gaseous ScCl(NHMe), name: chloro(methylamido)scandium / ωB97M-V//ωB97X-D3(BJ) (remark: not checked against measurements) / adiabatic electron affinity: 1.03 eV